First-principles data

crystal  case  theory  remark  result
amorphous InGaZnO4 surface at a coverage of 6.9 OH per nm²  surface Ga atom (bonded to 3 O, and to O of the adsorbate; 1.1 Å below the adsorbate-free surface's top heavy atom) beside the adsorbed product of the step O-GaMe2* + H2O → O-GaMe(OH)* + CH4 (earlier: GaMe3 binds at O-H and loses Me as CH4), θ = 0.86 nm⁻²  r2SCAN+rVV10  one small patch, and a learned potential made the glass; the surface is metastable, as it has a lower form; the product may have lower forms  minimum bond distance r_min(Ga–O) 1.81 angstrom; longest Ga–O bond 1.87 angstrom; Ga–O bond length to the adsorbate 1.91 angstrom
hydroxylated (010) surface of β-Ga2O3 with OH densities of 5.8 nm⁻² (terminal) and 5.8 nm⁻² (bridging)  surface Ga atom (bonded to 4 O, and to N of the adsorbate; 1.8 Å below the adsorbate-free surface's top heavy atom) beside the adsorbed product of the step OH* + aniline → NHPh* + H2O, θ = 0.73 nm⁻²  r2SCAN+rVV10  the product may have lower forms  minimum bond distance r_min(Ga–O) 1.90 angstrom; longest Ga–O bond 2.07 angstrom; Ga–N bond length to the adsorbate 1.88 angstrom